First-principles data

formula  space group  system  method  remark  ⁹¹Zr isotropic hyperfine coupling constant [MHz]
monoclinic ZrO2  P21/c  F on O's site next to a vacancy of O, charge 0, spin 1/2, on the O site with 4 Zr at a mean 2.21 Å and the O site with 3 Zr at a mean 2.09 Å, about C1 symmetry, nucleus: Zr with 6 O at 2.04 to 2.31 Å, 3.33 Å from the atom with the most spin  DD-PBE0 on HSE06 geometries  hardly checked against measurements for such a metal; much of the isotropic part may be the PAW potential's error; the isotropic part is numerically unsure by about 3 MHz; the orbital term is left out, and may be large; the isotropic part lacks core polarization  8.15